## Al2CrPd in No. 123
r²SCAN results
states at the Fermi level: 0.28 per eV per atom

## FeNiSn4 in No. 124
r²SCAN results
states at the Fermi level: 0.31 per eV per atom

## Cr3Cu2S8Sb in No. 166
r²SCAN results
states at the Fermi level: 0.025 per eV per atom

## CuMg3Pd6 in No. 11
r²SCAN results
states at the Fermi level: 0.24 per eV per atom

## Hf2Ni9Te in No. 123
r²SCAN results
states at the Fermi level: 0.37 per eV per atom

## AuBaCa2Sr in No. 123
r²SCAN results
states at the Fermi level: 0.73 per eV per atom

## ordered Sr2.5Ca0.5Bi2 in No. 12
r2SCAN+rVV10 results
states at the Fermi level: 0.020 per eV per atom

## CrSe6Ta2 in No. 12
r2SCAN+rVV10 results
states at the Fermi level: 0.26 per eV per atom

## AuBrSe2 in No. 8
r2SCAN+rVV10 results
states at the Fermi level: 0.045 per eV per atom

## Ir2HfSn in P63/mmc
r²SCAN results
states at the Fermi level: 0.62 per eV per atom

## AlCoTi in No. 62
r²SCAN results
states at the Fermi level: 0.53 per eV per atom

## Cr2Co3Ni3 in Pmmm
r²SCAN results
states at the Fermi level: 0.80 per eV per atom

## Ca3Cu2In4 in No. 12
r²SCAN results
states at the Fermi level: 0.40 per eV per atom

## Ca3Cu2Mg in No. 12
r²SCAN results
states at the Fermi level: 0.63 per eV per atom

## GaTh2 in No. 140
r²SCAN results
states at the Fermi level: 0.88 per eV per atom

## As2PSc6Se3 in No. 12
r²SCAN results
states at the Fermi level: 0.39 per eV per atom

## CuMgS4Zn2 in No. 121
r²SCAN results
states at the Fermi level: 0.64 per eV per atom

## Pd3Sc in No. 194
r²SCAN results
states at the Fermi level: 0.29 per eV per atom

## Ba2In in No. 62
r²SCAN results
states at the Fermi level: 1.28 per eV per atom

## K2PaScSe4 in No. 10
r2SCAN+rVV10 results
states at the Fermi level: 0.38 per eV per atom

## Ca2Sc2Bi2As in I4/mmm
r2SCAN+rVV10 results
states at the Fermi level: 0.67 per eV per atom

## Nb2Rh2Ta7 in No. 2
r²SCAN results
states at the Fermi level: 0.75 per eV per atom

## Ag2LaSr in No. 123
r²SCAN results
states at the Fermi level: 0.77 per eV per atom

## Ga3LaMg in No. 119
r²SCAN results
states at the Fermi level: 0.46 per eV per atom